formula; symmetry; system; theory; remark; result
CaFeGe₂; Cmcm, no. 63; -; DFT (r2SCAN); -; magnetic moment 0.00 μB/atom
CdGeCl₆; R3̄, no. 148; -; DFT-PBEsol; -; electron effective mass 0.45 m_e
ScBN₂; R3m, no. 160; -; DSH; -; calculated band gap 3.94 eV
LaAg₂Sn₂; I4/mmm, no. 139; -; PET-MAD-S 1.6 (machine-learned potential); -; volume 24.5 Å³/atom
chalcopyrite MgSiP₂; -; +1% uniaxial deformation along [100], cell otherwise fixed; hybrid DFT (HSE06); -; "mean distance to the nearest neighbour 2.327 Å; shortest distance from P to its first shell of neighbours 2.252 Å; longest distance from P to its first shell of neighbours 2.254 Å"
ScGeBiTe₄; -; 2D sheet; mTASK; -; calculated smallest direct gap 1.294 eV
RuInO₄; P2₁/c, no. 14; (001) in-plane biaxial strain of +3%, no out-of-plane cell relaxation; DFT-PBEsol; doubtful; "energy relative to the unstrained cell 22.92 meV/atom; mean in-plane stress, positive in tension 10.35 GPa"
Mn2Cd5Ga; Pbam; -; BLYP; doubtful: it includes the strain energy of another functional's geometry; formation energy 0.18 eV/atom
Rh₃Al; Pmmn, no. 59; constrained to the Cu₃Al lattice; DFT-PBEsol; -; calculated band gap 0.00 eV
ZrNiSi₂; Pmn2₁, no. 31; -; DFT-PBEsol; -; formation energy -0.73 eV/atom
Ag₂NiGeSe₄; I4̄, no. 82; non-spin-polarized; DFT (LDA); -; density of states within about 0.4 eV of the Fermi level 0.621 states/eV per atom
Nb2RuIrO8; Imm2; +1% biaxial strain in the (001) plane; DFT-PBEsol; -; "density of states within about 0.4 eV of the Fermi level 0.310 states/eV per atom; spin polarisation near the Fermi level -20.05 %; largest spin moment on one atom 0.541 μB; energy relative to the unstrained cell 2.564 meV/atom; mean in-plane stress, positive in tension 4.011 GPa"